First-principles data

[PBEsol] Pd3In (Pm-3m, No. 221), +1.2% (110) biaxial strain: theoretical E_g = 0.0 eV